Calculated properties

OH-terminated amorphous HfO₂ (6.7 OH nm⁻²), AsH3 adsorbed, cell footprint 1.19 nm² by rev-vdW-DF2//r²SCAN+rVV10 (remark: not checked against measurements; one patch of a glass that a learned potential made) -> non-dissociative adsorption energy (negative if bound) -0.43 eV
model SiOCH: methylated a-SiO₂, 2.8 Si-CH₃ nm⁻², 1.4 OH nm⁻², bis(ethylcyclopentadienyl)ruthenium adsorbed on a full inhibitor layer of octylphosphonic acid (bound by OctPO3H2 + OH* → PC8H18O3* + H2O; 0.7 per nm²), cell footprint 1.45 nm² by r²SCAN+rVV10 (remark: not checked against measurements; one patch of a glass that a learned potential made; the slab may have a lower form) -> non-dissociative adsorption energy (negative if bound) -0.89 eV
Cu(111) (clean surface), methoxo(methyl)bis(methylcyclopentadienyl)hafnium adsorbed on a full inhibitor layer of butylphosphonic acid (bound by BuPO3H2 → PC4H10O3* + ½ H2; 5.4 per nm²), less one molecule per cell,, cell footprint 1.48 nm² by optB88-vdW//r²SCAN+rVV10 (remark: not checked against measurements; the reference layer relaxed to a lower form) -> non-dissociative adsorption energy (negative if bound) -0.82 eV
Ru(0001) (clean surface), tetrakis(dimethylamido)hafnium adsorbed on a full inhibitor layer of pyridine (bound by pyridine → pyridine*; 2.5 per nm²), less one molecule per cell,, cell footprint 1.57 nm² by r²SCAN+rVV10 (remark: not checked against measurements) -> non-dissociative adsorption energy (negative if bound) -1.29 eV